Relaxed structures from a DFT study of a neutral Te atom on Si's site in clean Si(001)-2×1

They can include metastable forms and reference structures, such as a clean host or a free molecule. Learned potentials proposed many of the starting structures, and made any amorphous part.

A slab (H32Si223Te), relaxed in r2SCAN+rVV10 with the first 64 atoms held:
256
Lattice="15.3748 0 0 0 15.3748 0 0 0 32.5" pbc="T T F"
H 1.133 1.922 6
H 2.711 1.922 6
H 4.977 1.922 6
H 6.554 1.922 6
H 8.82 1.922 6
H 10.398 1.922 6
H 12.664 1.922 6
H 14.242 1.922 6
H 1.133 5.766 6
H 2.711 5.766 6
H 4.977 5.766 6
H 6.554 5.766 6
H 8.82 5.766 6
H 10.398 5.766 6
H 12.664 5.766 6
H 14.242 5.766 6
H 1.133 9.609 6
H 2.711 9.609 6
H 4.977 9.609 6
H 6.554 9.609 6
H 8.82 9.609 6
H 10.398 9.609 6
H 12.664 9.609 6
H 14.242 9.609 6
H 1.133 13.453 6
H 2.711 13.453 6
H 4.977 13.453 6
H 6.554 13.453 6
H 8.82 13.453 6
H 10.398 13.453 6
H 12.664 13.453 6
H 14.242 13.453 6
Si 0 1.922 6.968
Si 3.844 1.922 6.968
Si 7.687 1.922 6.968
Si 11.531 1.922 6.968
Si 0 5.766 6.968
Si 3.844 5.766 6.968
Si 7.687 5.766 6.968
Si 11.531 5.766 6.968
Si 0 9.609 6.968
Si 3.844 9.609 6.968
Si 7.687 9.609 6.968
Si 11.531 9.609 6.968
Si 0 13.453 6.968
Si 3.844 13.453 6.968
Si 7.687 13.453 6.968
Si 11.531 13.453 6.968
Si 0 0 8.327
Si 3.844 0 8.327
Si 7.687 0 8.327
Si 11.531 0 8.327
Si 0 3.844 8.327
Si 3.844 3.844 8.327
Si 7.687 3.844 8.327
Si 11.531 3.844 8.327
Si 0 7.687 8.327
Si 3.844 7.687 8.327
Si 7.687 7.687 8.327
Si 11.531 7.687 8.327
Si 0 11.531 8.327
Si 3.844 11.531 8.327
Si 7.687 11.531 8.327
Si 11.531 11.531 8.327
Si 1.922 0 9.68
Si 5.766 0 9.688
Si 9.61 0 9.68
Si 13.453 0 9.688
Si 1.922 3.843 9.68
Si 5.766 3.844 9.688
Si 9.609 3.844 9.681
Si 13.453 3.844 9.688
Si 1.922 7.688 9.681
Si 5.766 7.687 9.688
Si 9.61 7.688 9.681
Si 13.453 7.687 9.688
Si 1.922 11.531 9.681
Si 5.766 11.531 9.688
Si 9.609 11.531 9.681
Si 13.453 11.531 9.688
Si 1.922 1.921 11.035
Si 5.766 1.922 11.049
Si 9.61 1.922 11.036
Si 13.453 1.922 11.05
Si 1.922 5.765 11.035
Si 5.766 5.765 11.05
Si 9.609 5.765 11.035
Si 13.453 5.766 11.05
Si 1.922 9.61 11.036
Si 5.766 9.609 11.049
Si 9.609 9.609 11.036
Si 13.453 9.609 11.05
Si 1.922 13.453 11.036
Si 5.766 13.453 11.05
Si 9.609 13.453 11.035
Si 13.451 13.453 11.049
Si 0.009 1.921 12.401
Si 3.836 1.921 12.4
Si 7.696 1.92 12.401
Si 11.523 1.922 12.402
Si 0.008 5.765 12.401
Si 3.835 5.765 12.401
Si 7.696 5.765 12.401
Si 11.522 5.765 12.402
Si 0.008 9.61 12.401
Si 3.836 9.61 12.401
Si 7.696 9.609 12.402
Si 11.523 9.61 12.402
Si 0.006 13.453 12.4
Si 3.836 13.454 12.402
Si 7.696 13.453 12.401
Si 11.522 13.454 12.402
Si 0.009 -0.001 13.76
Si 3.831 0.001 13.761
Si 7.698 -0.001 13.762
Si 11.515 0 13.761
Si 0.016 3.843 13.759
Si 3.834 3.843 13.759
Si 7.705 3.843 13.759
Si 11.522 3.844 13.761
Si 0.009 7.687 13.76
Si 3.827 7.688 13.759
Si 7.697 7.687 13.761
Si 11.514 7.688 13.76
Si 0.013 11.532 13.759
Si 3.834 11.532 13.76
Si 7.704 11.531 13.76
Si 11.521 11.532 13.762
Si 5.764 -0.001 15.097
Si 9.606 -0.001 15.149
Si 13.449 0 15.093
Si 1.925 3.842 15.145
Si 5.771 3.841 15.09
Si 9.614 3.842 15.147
Si 13.458 3.843 15.093
Si 1.918 7.688 15.145
Si 5.76 7.689 15.092
Si 9.605 7.688 15.147
Si 13.448 7.688 15.091
Si 1.923 11.535 15.142
Si 5.771 11.533 15.092
Si 9.613 11.533 15.148
Si 13.455 11.533 15.095
Si 1.92 15.372 15.143
Si 5.771 1.923 16.443
Si 13.453 1.921 16.442
Si 5.765 5.763 16.436
Si 13.453 5.766 16.439
Si 5.764 9.612 16.439
Si 13.447 9.608 16.441
Si 5.771 13.451 16.446
Si 13.454 13.455 16.443
Si 1.919 1.918 16.512
Si 9.613 1.921 16.519
Si 1.92 5.765 16.514
Si 9.611 5.765 16.516
Si 1.914 9.613 16.51
Si 9.606 9.61 16.517
Si 1.929 13.453 16.517
Si 9.611 13.453 16.521
Si 3.881 1.91 17.828
Si 7.654 1.919 17.844
Si 11.573 1.916 17.842
Si 15.336 1.919 17.838
Si 3.883 5.763 17.832
Si 7.646 5.764 17.832
Si 11.571 5.764 17.838
Si 15.334 5.766 17.837
Si 3.875 9.624 17.826
Si 7.645 9.616 17.838
Si 11.566 9.611 17.841
Si 15.33 9.612 17.835
Si 3.889 13.448 17.844
Si 7.651 13.451 17.845
Si 11.573 13.456 17.842
Si 15.342 13.458 17.833
Si 11.61 -0.001 19.207
Si 15.344 -0.001 19.201
Si 3.866 3.832 19.181
Si 7.619 3.849 19.198
Si 11.574 3.843 19.197
Si 15.289 3.843 19.193
Si 3.904 7.699 19.171
Si 7.645 7.686 19.186
Si 11.602 7.684 19.198
Si 15.327 7.689 19.195
Si 3.89 11.529 19.211
Si 7.615 11.53 19.208
Si 11.565 11.535 19.199
Si 15.3 11.537 19.188
Si 3.935 15.372 19.199
Si 7.66 15.373 19.206
Si 1.959 -0.001 20.434
Si 1.889 3.837 20.431
Si 9.593 3.82 20.447
Si 1.94 7.697 20.425
Si 9.621 7.713 20.438
Si 1.895 11.532 20.434
Si 9.589 11.525 20.45
Si 9.638 0.004 20.454
Si 5.732 3.794 20.647
Si 5.772 7.743 20.639
Si 13.485 0 20.676
Si 13.427 3.84 20.676
Si 13.469 7.686 20.675
Si 5.752 11.521 20.692
Si 13.434 11.542 20.657
Si 5.803 15.372 20.678
Si 1.897 5.77 21.745
Si 9.743 5.768 21.712
Si 1.931 1.92 21.772
Si 9.643 1.915 21.796
Si 1.928 9.611 21.768
Si 9.581 9.614 21.788
Si 1.929 13.453 21.769
Si 9.613 13.45 21.779
Si 5.573 5.774 21.928
Si 5.79 1.907 22.101
Si 13.454 1.919 22.079
Si 13.442 5.764 22.08
Si 5.804 9.611 22.122
Si 13.471 9.622 22.052
Si 5.78 13.451 22.086
Si 13.455 13.451 22.076
Si 3.744 1.804 23.321
Si 11.429 1.849 23.316
Si 0.114 2.025 23.31
Si 7.836 2.011 23.33
Si 0.104 5.659 23.31
Si 3.672 5.879 23.323
Si 3.741 9.498 23.312
Si 11.442 9.581 23.275
Si 0.114 9.722 23.311
Si 0.114 13.346 23.311
Si 7.81 13.34 23.332
Si 3.741 13.555 23.314
Si 11.426 13.561 23.319
Te 7.77 5.779 23.385
Si 11.419 5.775 23.355
Si 7.852 9.598 23.355
Si 2.84 3.822 24.049
Si 0.985 7.691 24.047
Si 2.857 11.527 24.049
Si 8.719 15.359 24.045
Si 10.51 11.558 24.056
Si 0.997 15.372 24.051
Si 10.701 3.797 24.382
Si 10.661 7.72 24.45
Si 10.931 0.01 24.742
Si 8.302 11.496 24.737
Si 0.623 3.842 24.767
Si 3.204 7.699 24.784
Si 0.634 11.533 24.769
Si 3.218 15.366 24.775
Si 8.361 3.695 24.979
Si 8.297 7.873 24.975
